Computed values

r2SCAN+rVV10 run on (B, Y)-codoped w-AlN with B on 4.17% and Y on 4.17% of cation sites, stress-free, Al44B2Y2N48 SQS supercell, one configuration (remark: this method missed its lab check) finished: ion-clamped dielectric constant perpendicular to c = 4.38, ε∞ parallel to c = 4.54
scalar-relativistic r2SCAN run on Ga + Ba system (two neutral atoms in free space), lowest-energy electronic solution found, vs. two non-interacting atoms (remark: not checked against measurements) finished: potential energy of interaction with the atoms 0.7 Å apart = 809.2 eV, potential energy of interaction with the atoms 0.8 Å apart = 487.1 eV, potential energy of interaction with the atoms 0.9 Å apart = 298.1 eV, potential energy of interaction with the atoms 1 Å apart = 189.3 eV, potential energy of interaction with the atoms 1.1 Å apart = 124.8 eV, potential energy of interaction with the atoms 1.2 Å apart = 84.38 eV
RPBE on rescaled r2SCAN geometries run on CoAl intermetallic (Pm-3m), F in an interstitial position, lowest-energy site, F coordinated by 2 Al and 2 Co, relative to gas-phase F2 (remark: not checked against measurements; run without spin, though r2SCAN would give the crystal moments) finished: E_sol (no ZPE) = 1.53 eV, energy of solution corrected for zero-point vibrations using r2SCAN frequencies = 1.57 eV
HSE06 ΔSCF on r2SCAN+rVV10 geometries run on amorphous HfO2 with 6.7 OH groups/nm², N atom (bonded to 2 C and Si, and to Hf of the surface) of intact adsorbed trimethyl(pyrrolidino)silane, surface coverage 0.84 nm⁻² (remark: its lab check passed, but had no case like this; one small patch, and a learned potential made the glass) finished: N 1s core ionization energy (relative to the vacuum level of the surface with no adsorbate, calibrated using one experimental peak) = 403.30 eV
DD-RSH-CAM run on monoclinic ZrO2 (P21/c), Ta in an interstitial position (remark: a lower state may be missing; spin-orbit coupling matters here, and is left out; less sure for a partly filled d or f shell; an unsure finite-size correction; this method missed its lab check) finished: (+5/+4) CTL above the VBM = 2.94 eV, (+5/+4) CTL below the CBM = 3.35 eV
HSE06 on r2SCAN geometries run on amorphous In-Ga-Zn-O (In:Ga:Zn = 10:1:1), In atom (bonded to 6 O; 3.44 Å from the defect) at interstitial H (charge -1; as a hydroxyl; nearest metals In at 2.6 Å, Ga at 2.7 Å, In at 2.7 Å, In at 3.1 Å and Zn at 3.2 Å) (remark: such values missed their lab check, which had only other elements; a learned potential made the glass; metals trap two of the electrons, and in HSE06 such forms are almost never as stable as charge +1; includes a lasting rearrangement of the glass) finished: ¹¹⁵In quadrupolar coupling constant C_Q = 169 MHz
r2SCAN meta-GGA run on amorphous In-Ga-Zn-O (In:Ga:Zn = 4:2:3), Zn atom (bonded to 4 O; 3.92 Å from the defect) at an O vacancy holding two H (charge +2; as one H on metal and a hydroxyl; the missing O was bonded to 4 In; nearest metals In at 2.1 Å, In at 2.3 Å, In at 2.6 Å, In at 2.6 Å and In at 3.3 Å) (remark: not checked against measurements; a learned potential made the glass; without the cell's charged background, about 0.2 eV higher per unit of positive charge; with the core hole its sign may differ) finished: initial-state ΔBE(Zn 1s) vs. the Zn mean in the defect-free film = -0.26 eV, ΔEB(Zn 1s, initial state) with respect to the same site in the defect-free cell = -0.05 eV
r2SCAN+rVV10 run on free-standing (001)-oriented anatase TiO2 film (I41/amd, 6 cation layers thick), 2×2 cell, with 3 × (O replaced by 2 F) on each face per 57 Å² cell (remark: not checked against measurements; the k-mesh can miss a band edge) finished: average ionization potential of the two surfaces = 8.99 eV, mean electron affinity of the two faces = 6.41 eV, calculated band gap (counting any surface states) = 2.58 eV
CCSD(T)//ωB97X-D3(BJ) run on S⁻ formation from gaseous IrS3 by electron-induced ion-pair dissociation, leaving a rearranged IrS2⁺ fragment (remark: not checked against measurements; some of this molecule's thresholds have a large triples correction; a ground state's spin is unsure) finished: reaction threshold energy from thermochemistry at 0 K = 10.72 eV
r2SCAN+rVV10//rev-vdW-DF2 run on CoSi(100) slab with Co/Si termination and a CO adsorbate layer, slab area 1.17 × 10⁻¹⁴ cm² per cell (remark: not checked against measurements; the slab's lower magnetic state isn't used) finished: E_ads per adsorbate at 0.9 nm⁻² (average, negative = bound) = -2.26 eV, E_ads per adsorbate at 3.4 nm⁻² (average, negative = bound) = -2.27 eV, E_ads per adsorbate at 5.1 nm⁻² (average, negative = bound) = -2.28 eV, E_ads per adsorbate at 6.0 nm⁻² (average, negative = bound) = -2.06 eV, E_ads per adsorbate at 8.5 nm⁻² (average, negative = bound) = -1.62 eV, E_ads per adsorbate at 10.2 nm⁻² (average, negative = bound) = -1.43 eV
r2SCAN+rVV10 run on Cr adatom on a free-standing 1H-WSe2 monolayer with two neighbouring V_Se2 column vacancies, top and bottom Se missing in each, at the transition state for crossing the sheet finished: vertical distance from the sheet midplane = 0.61 Å, net atomic charge of Cr from Bader analysis = 0.38 e, Hirshfeld moment on Cr = 1.98 μB, total spin magnetic moment = 2 μB, nearest-neighbor Cr–W distance = 2.27 Å, nearest-neighbor Cr–Se distance = 2.59 Å
PBEsol ΔSCF on r2SCAN+rVV10 geometries run on pristine ruthenium (0001) substrate, Cl atom (bonded to 3 Ru of the surface) of reacted SiMe2Cl2 (split into C2H6ClSi (on Ru) and Cl (on Ru)), surface coverage 0.99 nm⁻² (remark: its lab check passed, but had no case like this; other products may be lower) finished: Fermi-referenced Cl 2p3/2 XPS binding energy calibrated to a single measured peak = 199.01 eV